When a neutral Ca atom interacting with a neutral Cu atom in vacuum (ΔE = E_pair − ΣE_atom, lowest electronic state identified) is calculated with scalar-relativistic ωB97M-V (remark: not checked against measurements), the interaction potential at an internuclear distance of 1.8 Å is 2.146 eV, the interaction potential at an internuclear distance of 2 Å is 0.452 eV and the interaction potential at an internuclear distance of 2.2 Å is -0.474 eV.

When Hf2In5 [P4/mbm] (r2SCAN structure) is calculated with DFT-PBEsol, the ρλ along the a axis at constant λ is 47.7 ×10⁻¹⁶ Ω m², the (ρ₀λ)_c, constant mean free path is 10.3 ×10⁻¹⁶ Ω m² and the ρ·λ (constant-MFP model, with ρ taken as 3/Tr σ) is 21.5 ×10⁻¹⁶ Ω m².

We ran DFT-HSE06 on interstitial H near the Al2O3/GaN(0001) interface (0.8 Å into the GaN from interface 2, the N face, (000-1), of GaN against Al2O3, bonded to 1 N at charge +1, bonded to 3 Al at charge -1, Fermi level at the VBM of GaN, against H2 molecules) (remark: one site in one model; not checked against measurements) and found that its formation energy, charge state +1 is -1.98 eV.

We ran r²SCAN+rVV10 on the reaction BuSH → SBu* + H* (by S-H scission; BuSH = butanethiol) on amorphous WO3 with 4.1 OH per nm² (a model of tungsten's native oxide) (1.46 nm² cell) (remark: one patch of a glass that a learned potential made) and found that its transition-state Bader charge of the reacting O atom is -1.18 e, its transition-state Bader charge of the reacting W atom is 2.86 e, its transition-state Bader charge of the reacting S atom is -0.34 e and its transition-state Bader charge of the reacting H atom is 0.43 e.

We ran DFT-HSE06 on a Co-for-Sn substitution in rutile tin(IV) oxide (remark: less sure for a partly filled d or f shell; a charge may not be stable; the carriers may be the host's own; the host's gap may be too narrow; this method missed its lab check) and found that its (3+/0) level relative to the valence band maximum is 0.16 eV and its (3+/0) level's depth below the conduction band minimum is 2.70 eV.

We ran HSE06 on r²SCAN geometries on an In atom (bonded to 5 O; 3.75 Å from the defect) at interstitial H (charge -1; as H on metal; nearest metals Ga at 1.7 Å, Ga at 1.7 Å, Ga at 2.8 Å, Ga at 3.1 Å and Zn at 3.3 Å) in amorphous In-Ga-Zn oxide (In:Ga:Zn = 2:1:1) (remark: such values missed their lab check, which had only other elements; a learned potential made the glass; usually not the lowest form at this charge; the sign means little, as η is near 1) and found that its C_Q(¹¹⁵In) is -169 MHz.

We ran ωB97M-V/SMD//B3LYP-D4 with 12 explicit outer waters and a learned potential's vibrations on the aqueous conversion of [Ce(SO4)(OH)(H2O)6] (square antiprismatic, doublet, ligand bound by 1 sulfuryl O) to [Ce(SO4)(OH)(H2O)4] (pentagonal bipyramidal, doublet, ligand bound by 2 sulfuryl O) (balanced by liquid water; ligand, in any protonation state: sulfate) (remark: not checked against measurements; unsure by about 10 kJ/mol) and found that its standard ΔG at 25 °C is 12.0 kJ mol⁻¹.

We ran CCSD(T)//ωB97X-D3(BJ) on dissociative electron attachment to gas-phase ICN yielding CI⁻ + N (parent molecule: cyanogen iodide) (remark: not checked against measurements) and found that its 0 K thermochemical threshold energy is 6.46 eV.

We ran r²SCAN+rVV10 on a 4-atom Cu cluster on bare hexagonal La2O3(0001) (most stable 3D or vertical isomer) and found that its minimum intra-cluster Cu-Cu bond length is 2.23 Å, its d_min to surface O is 1.87 Å, its net atomic charge summed over the cluster, Bader method is -0.05 e, its cluster-projected net spin moment, Hirshfeld scheme is 0.0 μB and its cluster adhesion energy referenced to the unrelaxed gas-phase cluster in its supported shape (positive means bound) is 3.38 eV.

We ran optB88-vdW//rev-vdW-DF2 on a (102)-oriented surface of vanadium trialuminide (VAl3) [I4/mmm, No. 139] (axes: 3.8 × 3.8 × 8.3 Å) (remark: not checked against measurements) and found that its work function φ is 4.3 eV.

We ran r²SCAN+rVV10 on a surface Co atom (bonded to 7 Si, and to Si of the adsorbate; 0.4 Å below the adsorbate-free surface's top heavy atom) beside reacted SiH3(NiPr2) (split into C6H16NSi (on Co and Si) and H (on Co and Si)) on bare CoSi2(111), ending in a Si-Co-Si trilayer (coverage 0.91 per nm²) (remark: other products may be lower) and found that its minimum Co–Si bond length is 2.24 Å, its longest Co–Si bond length is 2.45 Å and its Co–Si(ads) bond length is 2.27 Å.

We ran HSE06 (partly with r²SCAN force constants) + T-matrix and Boltzmann transport on Er on Ga's site in ZnInGaO4 [R3m] (ordered model, neutral, 1e20 defects/cm³) (remark: the same calculation in r2SCAN missed its lab check; the real, disordered material conducts heat much less well) and found that its lattice thermal conductivity perpendicular to the c axis at 300 K is 22.4 W m⁻¹ K⁻¹ and its κph(300 K) along c is 17.1 W m⁻¹ K⁻¹.

When the reaction HF(g) → HF(surface, split or whole) on 4H-SiC(0001), with one H on each top Si atom, after adsorbing 6.1 HF per nm² (A = 0.98 nm² per surface cell) is calculated with (RPA+rSE)@PBEsol//r²SCAN+rVV10 (remark: r2SCAN+rVV10 missed its lab check on metals; a rebuilt layer, which a real surface needn't reach; on the hexagonally stacked one of this polytype's two terraces), the coverage-averaged reaction energy, 0 → this coverage is -0.97 eV.

We ran ωB97M-V//ωB97X-D3(BJ) on gaseous Si(allyl)(OMe)2 (name: (allyl)dimethoxosilicon) (remark: not checked against measurements) and found that its adiabatic electron affinity (rearranged anion) is 1.21 eV.

We ran HSEsol on Cl on O's site next to interstitial H in Cu2O [Pn-3m] (in its lowest form at each charge) (remark: not checked against measurements) and found that its relaxation volume of the defect with charge 0 is 8.2 Å3, its min. slope of formation energy vs. (001) biaxial tensile strain across orientational variants of the defect, charge 0 is -24 meV/%, its maximum dE_f/dε over defect orientations for biaxial tensile strain in the (001) plane, charge state 0 is -8 meV/%, its strain sensitivity of the defect formation energy under [110] uniaxial tensile stress, signed minimum over orientations (q = 0) is -45 meV/% and its rate of change of the formation energy with uniaxial-stress tensile strain along [110], q = 0, highest value over orientations is 34 meV/%.

When a P-for-Al substitution in aluminium nitride (AlN) (charge -3, spin 1/2, about C1 symmetry, nucleus: Al with 4 N at 1.82 to 1.89 Å, 3.13 Å from the atom with the most spin) is calculated with DFT-HSE06 (remark: this charge is never the stable one; the isotropic part lacks core polarization), the isotropic ²⁷Al HFCC is 41.6 MHz and the axial hyperfine coupling constant b of ²⁷Al with A∥ = a + 2b is 2.59 MHz.

When one adsorbed Ir atom on an Cu(110) substrate is calculated with transition-state theory on r²SCAN+rVV10 (remark: this method missed its lab check on barriers; the adatom is metastable, as it's lower once it enters or rearranges the surface), the single-path hopping rate in the second most favourable direction at 25 °C is 4.4e-29 s⁻¹, the single-path hopping rate in the second most favourable direction at 100 °C is 7.4e-21 s⁻¹, the single-path hopping rate in the second most favourable direction at 250 °C is 1.8e-11 s⁻¹ and the single-path hopping rate in the second most favourable direction at 400 °C is 2.8e-06 s⁻¹.

When tetragonal (P42/nmc) HfO2 with Ti on 6.25% of the cation sites (clamped to the polar phase's (111) plane at +1% biaxial strain, in its own lowest orientation, one quasi-random Hf30Ti2O64 cell) is calculated with DFT (LDA) (remark: not checked against measurements; the tetragonal cell is distorted, and is tetragonal only on average), the mean optical dielectric constant is 5.28.

We ran r²SCAN with HSE06 band edges on Zn in an interstitial position in ordered Ge0.25Si0.75 [P-4m2, No. 115] (chemically ordered alloy) (remark: a lower state may be missing; this method missed its lab check on levels) and found that its 0–0 transition energy for hole capture starting from charge state 0 is 0.46 eV, its dFC (hole capture, initial charge state 0) is 0.03 eV and its emission linewidth at 300 K for hole capture by the 0 charge state is 0.09 eV.

When the reaction nPrCOOH → C4H7O2* + H* (by O-H scission; nPrCOOH = butanoic acid) on amorphous Al2O3 with 7.2 OH/nm² (slab cell with a surface area of 1.11 nm²) is calculated with optB88-vdW//r²SCAN+rVV10 (remark: r2SCAN+rVV10 missed its lab check on barriers; one patch of a glass that a learned potential made; the slab has a lower form), the ΔE‡ (from the adsorbed state) is 0.35 eV and the transition-state energy relative to the separated reactants is -1.21 eV.

We ran LAK on r²SCAN geometries on a Ga atom (bonded to 6 O; to 5 O without the defect; 3.87 Å from the defect) at an O vacancy holding two H (charge +2; as one H on metal and a hydroxyl; the missing O was bonded to 3 Ga; nearest metals Ga at 1.8 Å, Ga at 1.9 Å, Ga at 2.2 Å, Ga at 2.8 Å and Ga at 2.9 Å) in Ga2O3 in the amorphous state (remark: such values missed their lab check; a learned potential made the glass) and found that its ⁷¹Ga NMR quadrupolar coupling parameter C_Q is 23.4 MHz.

We ran transition-state theory on r²SCAN+rVV10 on aniline adsorbed on hydroxylated monoclinic HfO2(-111) surface with 2.3 terminal and 2.3 bridging OH groups per nm² (10 Pa gas pressure, 1.31 nm² cell) (remark: not checked against measurements) and found that its base-10 logarithm of the equilibrium fractional coverage of the intact adsorbate at 250 °C, without reactions is 0.0.

When an isolated pair of neutral K and Mn atoms (lowest electronic state found, relative to the separate atoms) is calculated with scalar-relativistic r²SCAN (remark: not checked against measurements), the interaction potential at an internuclear distance of 3 Å is 0.039 eV and the interaction potential at an internuclear distance of 3.25 Å is -0.154 eV.

We ran rev-vdW-DF2 on NHNH adsorbed on Rh(111) already carrying 11.9 F adatoms per square nanometre (lateral cell area: 1.01 nm²) and found that its closest N(ads)–Rh(surf) contact is 2.05 Å, its largest N-H bond length inside the adsorbate is 1.09 Å and its internal N-N bond length of the adsorbate is 1.20 Å.

We ran ωB97M-V//r²SCAN+rVV10 on the reaction [C5H7O2]* + HfCl4 → Cl* + [C5H7O2]HfCl3 at a full inhibitor layer of acetylacetone (enol) (bound by Hacac + NH2* → C5H7O2* + NH3; 3.4 per nm²), less one molecule per cell, on amorphous Si3N4, surface groups: 4.3 NH2/nm² + 4.3 NH/nm² (slab cell with a surface area of 1.16 nm²) (remark: not checked against measurements; its edge-sharing tetrahedra may be unusually reactive; one patch of a glass that a learned potential made; the separated products may be too high; the slab has a lower form) and found that its E(separated products) − E(separated reactants) is -0.19 eV.

When a neutral Ge atom on Si's site in Br-passivated Si(001)-(2×1) (lateral cell area of 2.36 nm²) is calculated with r²SCAN+rVV10 (remark: this method missed its lab check), the E(top layer) − E(layer 9) is 0.20 eV, the layer-9-to-layer-2 segregation energy, negative values favour segregation is -0.03 eV, the E(layer 3, between dimer rows) − E(layer 9) is -0.02 eV, the segregation energy to the 3rd atomic layer from the 9th, under a dimer row (negative = energetically favored) is 0.02 eV, the energy of the atom in the fourth layer between the dimer rows relative to the ninth layer is -0.03 eV and the energy change on moving the atom from the ninth to the fourth layer, beneath a dimer row is 0.03 eV.

When Si (Fd-3m) with Te on 1.56% of the Si sites (7.7×10²⁰ cm⁻³) (periodic array of neutral dopants, at the undoped r2SCAN lattice) is calculated with DFT-r2SCAN (remark: not checked against measurements), the calculated change in Eg due only to the lattice strain from the dopants is 0.013 eV.

We ran ωB97M-V//ωB97X-D3(BJ) on the gas-phase dissociation MnMe(CO)3 → Mn(CO)3 + CH3 (remark: not checked against measurements; the double hybrid and the other functionals disagree; a ground state's spin is unsure) and found that its bond cleavage energy at 0 K is 2.13 eV.

When MgO in the rock-salt structure with Be occupying 8 of the 16 Mg sites in the cell (minimum-energy configuration among those sampled, fully optimized, P1 symmetry, a ≤ b ≤ c in pseudocubic notation) is calculated with r²SCAN+rVV10 (remark: not checked against measurements; the rock-salt cell is probably only metastable; the rock-salt cell is far from its ideal form; includes local shifts around the defects), the mean polar displacement Δ_Mg along a is 0.026 Å, the mean polar off-centring of magnesium along the b axis is 0.080 Å, the mean Mg polar displacement along the c axis is 0.174 Å and the ionic polarisation using formal charges is 37.3 μC cm⁻².

We ran harmonic transition-state theory on RPBE//rev-vdW-DF2 on the reaction NH3* + Br* → NH2* + HBr* on Si-terminated TaSi2(10-12) and found that its log10 k_fwd (s⁻¹ per site, unit coverages) at 200 °C is 0.9, its log10 k_fwd (s⁻¹ per site, unit coverages) at 300 °C is 3.1, its log10 k_fwd (s⁻¹ per site, unit coverages) at 400 °C is 4.6 and its log₁₀(k_−1/s⁻¹), reverse step, per site with θ = 1 for each reacting adsorbate, T = 300 °C is 8.0.

When the InCl(AsH3)⁺ + Cl + 2e⁻ channel in electron ionization of gaseous InCl2(AsH3) is calculated with CCSD(T)//ωB97X-D3(BJ) (remark: not checked against measurements), the 0 K thermochemical threshold energy is 10.40 eV.

When Ru(0001) with adsorbed cyclo-CCHCH(O)CH2CH2CH is calculated with rev-vdW-DF2, the closest O(ads)–Ru(surf) contact is 2.11 Å, the closest C(ads)–Ru(surf) contact is 2.11 Å, the length of the O–C bond in the adsorbed state is 1.46 Å and the longest C-C bond length in the adsorbate is 1.53 Å.